hybrid DFT (HSE06) run on monoclinic Sc3YO6 in P21/m finished: calculated bandgap = 4.27 eV